BeP2 (P41212), (001) surface, ending in BeP over 2 P, from the bulk band edges by r2SCAN => CBM depth below vacuum 3.95 eV